Calculated properties

Task: estimate the optB88-vdW//r²SCAN+rVV10 result for the reaction Mo(CO)5* + H2 → Mo(CO)4(H2)* + CO on a-HfO2 slab with 6.7 OH per nm² following Mo(CO)6 → Mo(CO)5(ads) + CO(g) (1.19 nm² cell) (remark: not checked against measurements; one patch of a glass that a learned potential made; the ligand could probably leave far faster unaided).
Answer: surface reaction barrier starting from the adsorbed state 1.21 eV and E_TS − E(separated reactants) 1.08 eV